Calculated properties

We ran r²SCAN on WCrRhIr (space group Pmmm) and found that its EFG V_zz (Rh) is 2.53 ×10²¹ V/m² and its EFG asymmetry parameter η at the Rh site is 0.79.

We ran r²SCAN on ScNbCr4 (space group F-43m) and found that its EFG V_zz (Sc) is 0.44 ×10²¹ V/m², its EFG asymmetry parameter η at the Sc site is 0.17, its modulus of the scandium nuclear quadrupole coupling e²Qq/h is 2.33 MHz, its highest zero-field quadrupole resonance frequency of the Sc nuclei is 0.498 MHz, its EFG V_zz (Nb) is -2.52 ×10²¹ V/m² and its EFG asymmetry parameter η at the Nb site is 0.48.

We ran r2SCAN+U on BaNi(SeO3)2 (space group Pnma) and found that its EFG V_zz (Ba) is 13.4 ×10²¹ V/m², its EFG asymmetry parameter η at the Ba site is 0.17, its modulus of the barium nuclear quadrupole coupling e²Qq/h is 76.4 MHz, its highest zero-field quadrupole resonance frequency of the Ba nuclei is 38.4 MHz, its EFG V_zz (Ni) is -0.90 ×10²¹ V/m² and its EFG asymmetry parameter η at the Ni site is 0.47.

We ran r²SCAN on ScNbPt6 (space group P4/mmm) and found that its EFG V_zz (Sc) is 0.43 ×10²¹ V/m², its EFG asymmetry parameter η at the Sc site is 0.00, its modulus of the scandium nuclear quadrupole coupling e²Qq/h is 2.28 MHz, its highest zero-field quadrupole resonance frequency of the Sc nuclei is 0.488 MHz, its EFG V_zz (Nb) is 0.30 ×10²¹ V/m² and its EFG asymmetry parameter η at the Nb site is 0.00.

We ran r2SCAN+U on K2SrFeO4 (space group I-4) and found that its EFG V_zz (Sr) is 5.30 ×10²¹ V/m², its EFG asymmetry parameter η at the Sr site is 0.01, its modulus of the strontium nuclear quadrupole coupling e²Qq/h is 39.1 MHz, its highest zero-field quadrupole resonance frequency of the Sr nuclei is 6.51 MHz, its EFG V_zz (Fe) is 7.04 ×10²¹ V/m² and its EFG asymmetry parameter η at the Fe site is 0.00.

When LiMg(SO4)F (space group P-1) is calculated with r²SCAN, the EFG V_zz (Li) is -0.115 ×10²¹ V/m², the EFG asymmetry parameter η at the Li site is 0.98, the modulus of the lithium nuclear quadrupole coupling e²Qq/h is 0.112 MHz, the highest zero-field quadrupole resonance frequency of the Li nuclei is 0.064 MHz, the EFG V_zz (S) is -0.59 ×10²¹ V/m² and the EFG asymmetry parameter η at the S site is 0.76.

When Ca2Pd3AuSn4 (space group P-4m2) is calculated with r²SCAN, the EFG V_zz (Ca) is 0.63 ×10²¹ V/m², the EFG asymmetry parameter η at the Ca site is 0.31, the modulus of the calcium nuclear quadrupole coupling e²Qq/h is 0.618 MHz and the highest zero-field quadrupole resonance frequency of the Ca nuclei is 0.131 MHz.

We ran r2SCAN+rVV10 on Pb4SeBr6 (space group Imm2) and found that its EFG V_zz (Se) is -21.2 ×10²¹ V/m² and its EFG asymmetry parameter η at the Se site is 0.36.

We ran r²SCAN on Hf3Cu (space group Pm-3n) and found that its EFG V_zz (Hf) is 31.0 ×10²¹ V/m², its EFG asymmetry parameter η at the Hf site is 0.00, its modulus of the hafnium nuclear quadrupole coupling e²Qq/h is 2524 MHz, its highest zero-field quadrupole resonance frequency of the Hf nuclei is 541 MHz and its EFG V_zz (Cu) is 0.00 ×10²¹ V/m².

When Ca3Rh4In4 (space group I-43m) is calculated with r²SCAN, the EFG V_zz (Ca) is -4.34 ×10²¹ V/m², the EFG asymmetry parameter η at the Ca site is 0.00, the modulus of the calcium nuclear quadrupole coupling e²Qq/h is 4.28 MHz, the highest zero-field quadrupole resonance frequency of the Ca nuclei is 0.917 MHz, the EFG V_zz (Rh) is -3.91 ×10²¹ V/m² and the EFG asymmetry parameter η at the Rh site is 0.00.

When Sc5Mg4Cu (space group P4/mmm) is calculated with r²SCAN, the EFG V_zz (Cu) is -0.50 ×10²¹ V/m², the EFG asymmetry parameter η at the Cu site is 0.00, the modulus of the copper nuclear quadrupole coupling e²Qq/h is 2.65 MHz and the highest zero-field quadrupole resonance frequency of the Cu nuclei is 1.32 MHz.

We ran r²SCAN on Ca2Cu2ZrS5 (space group C2/m) and found that its EFG V_zz (Ca) is 2.43 ×10²¹ V/m², its EFG asymmetry parameter η at the Ca site is 0.28, its modulus of the calcium nuclear quadrupole coupling e²Qq/h is 2.39 MHz, its highest zero-field quadrupole resonance frequency of the Ca nuclei is 0.509 MHz, its EFG V_zz (Cu) is 2.07 ×10²¹ V/m² and its EFG asymmetry parameter η at the Cu site is 0.32.